Calculated properties

* non-crystalline In–Ga–Zn oxide with [In]:[Ga]:[Zn] = 3:1:2, O atom (bonded to 1 In, 1 Ga and 1 Zn; to 2 In, 1 Ga and 1 Zn without the defect; 2.81 Å from the defect) at an O vacancy (charge 0; the missing O was bonded to 1 In, 2 Ga and 1 Zn; nearest metals In at 1.7 Å, Ga at 2.0 Å, Zn at 2.1 Å, Ga at 2.2 Å and In at 3.7 Å): HSE06 on r²SCAN geometries (remark: such values missed their lab check; a learned potential made the glass; it may ionize in a larger cell) ¹⁷O quadrupole coupling constant (C_Q) 4.28 MHz